| Formula | Functional | Result |
|---|---|---|
| SnEt3(NMe2), 350 °C | B3LYP-D3(BJ) | saddle energy on oxide -0.62 eV; reaction energy on oxide -0.79 eV |
| SnMe(N1CCC1)3, 200 °C | Our DFT code (PBE-D3) | saddle energy on oxide -0.71 eV; reaction energy on oxide -0.69 eV; log10 of the selectivity for oxide 4.71; log10 of the exposure that coats the hole, in Pa·s 1.55; log10 of the slower surface's coated share -0.16 |
| N,N,N′,N′-tetramethylsilanediamine at 250 °C | PySCF (B3LYP, small basis) | saddle energy on oxide 0.39 eV; reaction energy on oxide -0.64 eV; log10 of the selectivity for oxide 6.46; log10 of the slower surface's coated share -5.98 |
| TMS–N(CC(F)(F)F)CC(F)(F)F (100 °C) | PySCF (B3LYP, small basis) | saddle energy on oxide 1.18 eV; reaction energy on oxide -0.73 eV; log10 of the selectivity for oxide 9.06 |